First-principles data

Ag$_2$AuRhS$_4$ (silver gold rhodium sulfide) [Pbam, #55] / r²SCAN / K$_0$: 68 GPa
InSn$_2$Bi intermetallic [Pmmn, #59] / r2SCAN+rVV10 / V/N: 28.1 Å^3/atom
Sc$_4$Ir$_8$GaAl$_2$Sn [P4/mmm, #123] / GGA-PBEsol / net spin moment: 0.00 μB per atom
Os$_4$AlSi$_3$ (osmium aluminum silicide) [Im-3m, #229] / GGA-PBEsol / V/N: 12.8 Å^3/atom
CaCuPt2O6 [Cmmm] / r2SCAN+U / volumetric mass density: 8.47 g/cm³ / energy above the convex hull of competing phases: -2 meV/atom
NiAl$_2$GeO$_6$ [R3, #146], temperature: 300 / Boltzmann equation in PET-OMat, on a structure that the potential relaxed and DFT didn't / κ$_C$/(κ$_P$ + κ$_C$) at 300 K (phonon BTE, ML potential): 2.95 % / MLIP-BTE mean free path Λ$_{50}$ at 50% thermal conductivity accumulation at 300 K: 54.3 nm / κ$_{ph}$(300 K) along a from Boltzmann transport with a machine-learned force field: 13.65 W/(m·K) / lattice contribution to the thermal conductivity along b at 300 K (Boltzmann transport, ML interatomic potential): 13.65 W/(m·K) / lattice thermal conductivity along the c axis at 300 K (BTE, MLIP): 13.85 W/(m·K)
PbCeTeO6 [P212121] / GGA-PBEsol / net spin moment: 0.00 μB per atom
LaRu$_2$Si$_2$ (lanthanum ruthenium silicide) [I4/mmm, #139] / r2SCAN, with independent particles / film extinction coefficient at 365 nm: 2.00 / refractive index n of the film at 365 nm: 2.67
Cd$_2$Sn$_2$As$_3$P [C2, #5] / r2SCAN+rVV10 / K$_0$: 60 GPa
CdZn3Sb8 [C2] / r²SCAN / V/N: 32.3 Å^3/atom
zinc-blende aluminium antimonide, temperature: 600, bands: hse06, carriers: electrons, doping: 19 / AMSET without the carriers' screening of phonons (r2SCAN's bands fitted to HSE06's, with spin-orbit coupling) / n-type Seebeck coefficient S (10¹⁹ cm⁻³, 600 K, AMSET): -421 uV/K / maximum n-type power factor at 600 K (AMSET): 74.9 μW/(cm K²) / peak n-type thermoelectric power factor S²σ at 600 K along the most favorable axis, from AMSET: 74.9 μW/(cm K²) / ratio of the maximum n-type power factor along the best axis to the worst-axis power factor at the same carrier concentration (AMSET, 600 K): 1.0 / peak n-type ZT at 600 K with an assumed lattice thermal conductivity: 1.62
La4NdRu4As2P2O6 [I4/mmm, #139] / phonons alone in PBEsol, at 300 K / electron MFP at 300 K: 10.3 nm